- LiMgSeCl [R3m]: PET-OMAD-S (machine-learned potential) atomic volume 24.0 A^3/atom
- CaPdAuGa [R3m]: TASK density of states N(E) averaged over approximately EF ± 0.2 eV 0.400 states/eV per atom, mean Fermi speed 8.252 10⁵ m/s
- SrLu2S2H4 [I4/mmm]: r²SCAN+D3(BJ)-ATM total (electronic + ionic) dielectric constant 15.2
- ZrNiSi2 [P4/nmm]: DFT-LDA atomic volume 14.6 A^3/atom